DFT results

Experiment gives I1 Na1 O3 (Pnma) a density of 4.28 g/cm³ (orthorhombic, 298 K).
Q: What does r²SCAN give for I1 Na1 O3 [Pnma]?
A: The rigidity modulus is 21.1 GPa, the tensile modulus is 52.5 GPa, the Poisson's ratio is 0.24, the density is 4.45 g/cc, the bulk modulus under hydrostatic loading is 33.3 GPa and the elastic anisotropy (universal index) is 0.93.

Q: What does r²SCAN give for Ag1 Ge1 Ir1 Sr1 [P4/nmm]?
A: The rigidity modulus is 22.8 GPa, the tensile modulus is 60.9 GPa, the Poisson's ratio is 0.33, the density is 8.34 g/cc, the bulk modulus under hydrostatic loading is 57.6 GPa and the elastic anisotropy (universal index) is 4.5.

Task: estimate the r²SCAN+rVV10 result for Al1 Te6 Y3 [Cmc2$_1$].
Answer: rigidity modulus 22.2 GPa, tensile modulus 57.2 GPa, Poisson's ratio 0.29, density 5.46 g/cc, bulk modulus under hydrostatic loading 45.5 GPa and elastic anisotropy (universal index) 0.43

Q: What does r²SCAN give for Pd1 Sr1 [Pnma]?
A: The rigidity modulus is 20.3 GPa, the tensile modulus is 52.6 GPa, the Poisson's ratio is 0.30, the density is 5.93 g/cc, the bulk modulus under hydrostatic loading is 43.4 GPa and the elastic anisotropy (universal index) is 0.35.